Calculated properties

* H interstitial near where pseudomorphic Al0.25Ga0.75N meets the (0001) face of GaN, 0.1 Å into the Al0.25Ga0.75N from interface 2, the N face, (000-1), of GaN against Al0.25Ga0.75N, bonded to 1 Ga + 1 N at charge +1, bonded to 1 Al + 2 Ga at charge -1: r²SCAN (remark: one site in one model; a metastable level in HSE06; the same calculation in HSE06 missed its lab check) (0/-1) charge transition level above the VBM of GaN 1.38 eV
* chlorinated monoclinic HfO2(-111), with 9.2 Cl per nm², reaction Hf(hfac)* + Cl* + Hhfac(g) → Hf(hfac)2* + HCl(g) at a top Hf atom (originally bonded to 4 O and 3 Cl), 1.31 nm² cell: r²SCAN+rVV10 (remark: not checked against measurements; includes the strain of a crowded layer; may include a rearrangement of the surface) energy of reaction for ligand uptake -0.41 eV
* slab of Pca2_1 ZrO2(111) in contact on both sides with the (111) surface of short-circuited molybdenum electrodes, 6 cation planes thick, bcc Mo strained to fit the film, abrupt single-domain model, polarization counted from cubic fluorite: PBEsol on r²SCAN+rVV10 geometries (remark: not checked against measurements; the electrode is strained by up to 6.8%) out-of-plane internal field E_int in the film (positive if parallel to the polarization) 1.9 MV/cm
* bixbyite In2O3 in Ia-3, cubic, Ta_{In} defect, C2-symmetric In site, charge +2, no free-carrier scattering, 1e20 defects/cm³: r²SCAN + T-matrix and Boltzmann transport (remark: this method missed its lab check on dopants that give free carriers; the defect's scattering is probably a little low) κ_L at 200 K 19.7 W/mK, κ_L at 400 K 8.96 W/mK, κ_L at 600 K 6.05 W/mK